Simulation summary

r2SCAN+rVV10 run on Ru dopant at the coincidence-site-lattice interface between Ir(111) and two stacked graphene sheets, 1 solute per 0.83 nm², 13:16 surface-cell coincidence, twist 13.9°, graphene strain -0.5% and -0.5% (remark: not checked against measurements; an idealized interface, with no sites tried inside the graphene) finished: free-surface segregation energy from a substitutional site in bulk Ir (negative if bound) (solute on the graphene fracture surface) = 5.43 eV